At the AM05 level, the neutral copper interstitial in Al3 N1 P2 (C222, orthorhombic) (24-atom cell, from the pure elements) (remark: doubtful: it includes the strain energy of another functional's geometry) shows a defect formation energy of 0.71 eV.
According to PBE, an aluminum substitutional on silicon (site 3 of 6) in C1 Ge5 Si6 (Cm, monoclinic) (1 in 18) has a density of states within about 0.4 eV of the Fermi level of 0.108 states/eV per atom.
According to rSCAN, a 2D sheet of 2H-niobium disulfide (3 layers) has a density of states within about 0.2 eV of the Fermi level of 0.840 states/eV per atom.
According to r2SCAN+rVV10, V substituting for Nb in NbSi3C4 (P3m1) (1 in 4) (remark: doubtful: it includes the strain energy of another functional's geometry) has a substitution energy of -0.96 eV.